intermetallic La2CoAl8 (space group Cmmm, orthorhombic), Hg substituting for Al (Hg(Al)) (site 3 of 3), substitution level 1/24 by PBEsol -> D(E) averaged from about 0.4 eV below to about 0.4 eV above EF 0.377 states/eV per atom
intermetallic VCu2 (space group P6/mmm, hexagonal), (10-10) facet, film 14.3 angstroms in thickness by HSE06 -> D(E) averaged from about 0.2 eV below to about 0.2 eV above EF 0.373 states/eV per atom
Mg2PbS3 (magnesium lead sulfide) (space group P-3m1, trigonal), (11-20) facet, film 9.5 angstroms in thickness by HISS -> computed energy gap 1.74 eV
GaAl2P3 (gallium aluminum phosphide) (space group P31m, trigonal), (10-10) facet, film 5.8 angstroms in thickness by r2SCAN -> conduction band minimum below the vacuum level 4.42 eV
ε-InSe (space group P-6m2, hexagonal), Cr substituting for In (Cr(In)) (site 1 of 2), Cr doping level: 6.25% by rVV10 -> computed E_LUMO − E_HOMO 0.000 eV
Sc3In3Ga2N8 (space group P2/m), Sn substituting for Ga (site 2 of 2), 1 in 4 by r2SCAN -> length of lattice vector a 5.540 Å, b 6.422 Å, unit cell dimension c 5.578 Å, ⟨dNN⟩ (dopant site, 6-fold coordination) 2.272 Å, relative change in volume per atom 2.605 %
Ni2Ag2Cu2Al9 (space group P3m1) by LDA -> D(E) averaged from about 0.4 eV below to about 0.4 eV above EF 0.240 states/eV per atom
intermetallic Ba4AgZn3 (space group Pmm2, orthorhombic) by r2SCAN -> D(E) averaged from about 0.4 eV below to about 0.4 eV above EF 0.917 states/eV per atom